First-principles data

Ca3Si5 (Fdd2) by DFT (r2SCAN) → worst-axis resistivity scaling figure of merit ρ$_0$ × λ 135 ×10⁻¹⁶ Ω m²
Ti2VMn5B2 (P4/mbm) by DFT (r2SCAN) → worst-axis resistivity scaling figure of merit ρ$_0$ × λ 40.2 ×10⁻¹⁶ Ω m², current spin polarization -6 %